crystal	theory	remark	result
single Co adatom on one layer of pseudomorphic Ni on Ru(0001)	transition-state theory on RPBE with PBEsol's prefactor	not checked against measurements; it's partly embedded in the top layer; the added element's arrangement is assumed	rate per path of hopping in the easiest direction (25 °C) 1.4e+10 s⁻¹; rate per path of hopping in the easiest direction (100 °C) 4.6e+10 s⁻¹; rate per path of hopping in the easiest direction (250 °C) 1.7e+11 s⁻¹
one Cu ad-atom on Cu(111) covered by 1.0 ML of pseudomorphic Ir	transition-state theory on PBEsol	not checked against measurements; probably depends on the cell's size; the added element's arrangement is assumed; the prefactor is assumed, and may be tenfold off	rate per path of hopping in the easiest direction (25 °C) 1.2e+10 s⁻¹; rate per path of hopping in the easiest direction (100 °C) 5.4e+10 s⁻¹; rate per path of hopping in the easiest direction (250 °C) 3.1e+11 s⁻¹
a single Cu adatom on one layer of pseudomorphic Cu on Mo(110)	transition-state theory on PBEsol with r²SCAN+rVV10's prefactor	not checked against measurements; it's partly embedded in the top layer; the added element's arrangement is assumed	rate per path of hopping in the easiest direction (25 °C) 280000 s⁻¹; rate per path of hopping in the easiest direction (100 °C) 7.9e+06 s⁻¹; rate per path of hopping in the easiest direction (250 °C) 3.6e+08 s⁻¹; rate per path of hopping in the easiest direction (400 °C) 2.9e+09 s⁻¹
a single Cu adatom on W(110) with Ga in a quarter of its top layer	transition-state theory on r²SCAN+rVV10	not checked against measurements; the added element's arrangement is assumed	rate per path of hopping in the easiest direction (25 °C) 2000 s⁻¹; rate per path of hopping in the easiest direction (100 °C) 120000 s⁻¹; rate per path of hopping in the easiest direction (250 °C) 1.3e+07 s⁻¹; rate per path of hopping in the easiest direction (400 °C) 1.8e+08 s⁻¹